Compound; Case; Functional; Remark; Result
subsurface O_i at the Si-terminated hexagonal MoSi₂(101̄1) surface; 1.4 O atoms/nm², lowest-energy site within 2.15 Å below the surface; rev-vdW-DF2; "this method missed its lab check on pure metals; a host atom moved far off its site"; "energy change on absorbing O from H₂O(g) and releasing H₂(g) (negative if energetically favourable) 1.29 eV; ΔE vs. O(ads) 2.35 eV"
O absorbed interstitially just under the (100) surface of W; O in its lowest-energy position at 2.15–4.3 Å depth, 1.2 atoms nm⁻²; BEEF-vdW on rescaled rev-vdW-DF2 geometries; the same calculation in rev-vdW-DF2 missed its lab check on pure metals; "energy change on absorbing O from H₂O(g) and releasing H₂(g) (negative if energetically favourable) 3.04 eV; ΔE vs. O(ads) 4.79 eV"
subsurface interstitial P under the Pt(111) surface; 2.1 P atoms/nm², most stable site up to 2.15 Å deep; rev-vdW-DF2; this method missed its lab check on pure metals; "incorporation energy of P with μ_P = E(PH₃) − 3/2 E(H₂) (gas-phase molecules, negative when exothermic) -1.32 eV; ΔE vs. P(ads) 1.12 eV"
atomic boron occupying a subsurface interstice of silicon/titanium-terminated Ti₅Si₃(0001); B in its lowest-energy position at 2.15–4.3 Å depth, 2.1 atoms nm⁻²; RPBE on rescaled rev-vdW-DF2 geometries; the same calculation in rev-vdW-DF2 missed its lab check on pure metals; "incorporation energy of B with μ_B = E(BH₃) − 3/2 E(H₂) (gas-phase molecules, negative when exothermic) -1.92 eV; ΔE vs. B(ads) -1.73 eV"
F absorbed interstitially just under the (100) surface of Mo; 1.3 F atoms/nm², lowest-energy site within 2.15 Å below the surface; RPBE on rescaled rev-vdW-DF2 geometries; the same calculation in rev-vdW-DF2 missed its lab check on pure metals; "solution energy E_sol of F relative to HF(g) − ½ H₂(g) (E_sol < 0 exothermic) 4.11 eV; ΔE vs. F(ads) 5.54 eV"
H absorbed interstitially just under the (100) surface of Pd; H in its lowest-energy position at 2.15–4.3 Å depth, 1.6 atoms nm⁻²; BEEF-vdW on rescaled rev-vdW-DF2 geometries; -; H solution energy relative to half a gas-phase H₂ molecule (negative if exothermic) 0.13 eV
subsurface C interstitial in N-terminated ε-TaN(101̄1); 1.2 C atoms/nm², lowest-energy site within 2.15 Å below the surface; RPBE on rescaled rev-vdW-DF2 geometries; "the same calculation in rev-vdW-DF2 missed its lab check on pure metals; a host atom moved far off its site; metastable, as a structure with a displaced host atom lies lower"; "ΔE_abs of C vs. gas-phase CH₄ − 2 H₂ (negative = exothermic) 2.60 eV; ΔE vs. C(ads) 0.48 eV"
C absorbed interstitially just under the (0001) surface of Ti; C in its lowest-energy position at 2.15–4.3 Å depth, 1.9 atoms nm⁻²; BEEF-vdW on rescaled rev-vdW-DF2 geometries; "the same calculation in rev-vdW-DF2 missed its lab check on pure metals; magnetic, but relaxed without spin"; "ΔE_abs of C vs. gas-phase CH₄ − 2 H₂ (negative = exothermic) -0.51 eV; ΔE vs. C(ads) -1.07 eV"
Si absorbed interstitially just under the (110) surface of Rh; Si in its lowest-energy position at 2.15–4.3 Å depth, 1.6 atoms nm⁻²; r2SCAN+rVV10 on rescaled rev-vdW-DF2 geometries; "the same calculation in rev-vdW-DF2 missed its lab check on pure metals; metastable, as a structure with a displaced host atom lies over 1 eV lower"; "absorption energy (Si taken from solid Si, negative if exothermic) 1.81 eV; ΔE vs. Si(ads) 3.88 eV"
F absorbed interstitially just under the (110) surface of Nb; F in its lowest-energy position at 2.15–4.3 Å depth, 1.6 atoms nm⁻²; rev-vdW-DF2; this method missed its lab check on pure metals; "solution energy E_sol of F relative to HF(g) − ½ H₂(g) (E_sol < 0 exothermic) 0.81 eV; ΔE vs. F(ads) 2.85 eV"
Cl absorbed interstitially just under the (101̄1) surface of Ru; Cl in its lowest-energy position at 2.15–4.3 Å depth, 1.5 atoms nm⁻²; r2SCAN+rVV10 on rescaled rev-vdW-DF2 geometries; "the same calculation in rev-vdW-DF2 missed its lab check on pure metals; metastable, as a structure with a displaced host atom lies over 1 eV lower"; "solution energy E_sol of Cl relative to HCl(g) − ½ H₂(g) (E_sol < 0 exothermic) 7.17 eV; ΔE vs. Cl(ads) 9.16 eV"